Computed values

| compound | system | theory | remark | harmonic wavenumber [cm⁻¹] |
|---|---|---|---|---|
| hydroxylated α-cristobalite SiO2(101) (single silanols, 4.9 OH/nm²) | band of the bend of OH bonded to Mo (one mode per cell) at the reacting site before the step O-MoCl3(OH)* + H2O → O-MoCl2(OH)2* + HCl (earlier: MoCl5 binds at O-H and loses Cl as HCl, then H2O replaces the grafted group's Cl with OH, releasing HCl), cell area 1.6 nm² | GGA-PBEsol | such values missed their lab check in r2SCAN+rVV10 | 1187 |
| adsorbate-free Ru(0001) | band of the antisymmetric deformation of CH3 bonded to two Ru (mixed with the umbrella of CH3 bonded to two Ru; the higher in wavenumber of 2 such; one mode per cell) at the reacting site after the step AlMe3 → AlMe2* + Me*, cell area 1.0 nm² | rev-vdW-DF2 | such values missed their lab check in r2SCAN+rVV10; the product may have lower forms | 1457 |
| otherwise hydrogen-saturated 2×1 silicon (001) surface | band of the symmetric Si-H stretch of SiH3 bonded to Si (one mode per cell) at the reacting site after the step SiH3Cl(g) → SiH3* + Cl* (at the two atoms of one dimer (bare Si and bare Si)), cell area 2.4 nm² | rev-vdW-DF2 | the product may have lower forms | 2129 |
| β-Si3N4(0001) with NH2 and NH coverages of 6.0 and 6.0 nm⁻² | band of the torsion of CH3 bonded to C (mixed with the rock of CH3 bonded to C; skeletal bend at Ru bonded to six C and N; one mode per cell) at the reacting site after the step Ru(dmbd)(CO)3 → Ru(dmbd)(CO)2* + CO (dmbd = 2,3-dimethylbutadiene), cell area 1.5 nm² | rev-vdW-DF2 | such values missed their lab check in r2SCAN+rVV10; the product may have lower forms | 317 |